[r2SCAN+SOC] As₄Cd [P2₁/c], Pb(As) center (4-fold site), 1 in every 24 substituted (remark: doubtful: it includes the strain energy of another functional's geometry): substitution energy = 0.7 eV
[SCAN+rVV10] In₃Sc₁₂Zn [P4/mmm], Pb(In) center (site 2 of 2), 1 in every 6 substituted (remark: doubtful: it includes the strain energy of another functional's geometry): substitution energy = -0.1 eV
[MACE-MPA-0+D3(BJ) (machine-learned potential)] ordered In₀.₇₅Ga₀.₂₅Se [Pmm2], Hg(Ga) center, 1 in every 4 substituted: substitution energy = 0.9 eV
[rVV10] Pt₂Se₅TaTe [Cm], S(Te) center, 1 in every 6 substituted: substitution energy = -0.9 eV
[hybrid DFT (HSE06)] A15 V3Pd [Pm-3n], Ir substituting for V, 1 in 24: substitution energy = -1.0 eV
[DFT (r2SCAN)] γ-trititanium pentoxide [C2/c], Pt(Ti) center (site 2 of 2), 1 in every 12 substituted: substitution energy = 6.1 eV
[MACE-MPA-0 (machine-learned potential)] Y2SnTe4 [P-1], Bi substituting for Sn, 1 in 5: substitution energy = 0.4 eV
[hybrid DFT (HSE06)] BeCu₂SiTe₄ [I4̄2m], Pd(Cu) center, 1 in every 8 substituted (remark: doubtful: it includes the strain energy of another functional's geometry): substitution energy = 0.4 eV
[hybrid DFT (HSE06)] Al₂As₄Ga₅P₃ [P1], Ge(Al) center (next to 4 As), 1 in every 4 substituted (remark: doubtful: it includes the strain energy of another functional's geometry): substitution energy = 2.2 eV
[LAK] PbCdSn2Te4 [P2/m], Ga substituting for Pb, 1 in 4 (remark: doubtful: it includes the strain energy of another functional's geometry): substitution energy = 0.9 eV
[rVV10] TaW3Se6Te2 [P3m1], As substituting for Se (site 6 of 6), 1 in 18: substitution energy = 1.3 eV
[DFT-PBEsol] RuB2 [Pmmn], C substituting for B, 1 in 16: substitution energy = 2.0 eV
[hybrid DFT (HSE06)] lithium niobate-type magnesium titanate, W(Mg) center, 1 in every 8 substituted: substitution energy = 5.1 eV
[DFT (r2SCAN)] Fe3Al [Fm-3m], Mg substituting for Al, 1 in 8 (remark: doubtful): substitution energy = 1.6 eV
[DFT (LDA)] LaTiO3 [R-3c], Cl substituting for O, 1 in 18 (remark: doubtful: it includes the strain energy of another functional's geometry): substitution energy = 4.6 eV
[MACE-MPA-0 (machine-learned potential)] ordered HgS₀.₂₅Se₀.₇₅ [Pmn2₁], Cl(Se) center (site 1 of 2), 1 in every 12 substituted: substitution energy = -0.5 eV